With r2SCAN, we obtain for ZnWO4 (P2/c, No. 13) (+2% axial strain in the [010] direction) (remark: without LO-TO splitting) a top optical phonon of 898 cm⁻¹. In the lab, unstrained ZnWO4 (wolframite, P2/c) shows a highest zone-centre phonon of 906.9 cm⁻¹ (298 K, highest Raman-active mode, Ag; infrared modes not listed, Raman spectroscopy). With PBEsol, we obtain for Cd2Sc2O5 (R3m, No. 160) an energy of formation of -2.4 eV per atom. Calculations on YScB4 (Pmmm, No. 47) (1:1 superlattice) with r²SCAN+D3(BJ)-ATM yield a volume of 11 Å³ per atom. With r2SCAN, we obtain for Li2Ca2Br3Cl3 (P1, No. 1) a volume of 26 Å³ per atom.